Computed values

- CuAu-ordered AlGaAs2 (space group No. 115), +1.5% (110) biaxial strain: PBEsol theoretical bandgap 0.81 eV
- HfSiO4 (space group Cmmm): PBE0@PBE theoretical bandgap 4.51 eV; vs experiment: HfSiO4 (amorphous): band gap 6.0 eV